Simulation summary

[PBEsol] a single Ag adatom at a close-packed step of Pt(100) (remark: the same calculation in r2SCAN+rVV10 missed its lab check on metal adatoms): adatom adsorption energy at the lower step edge, referenced to the isolated atom (negative if bound) = -3.506 eV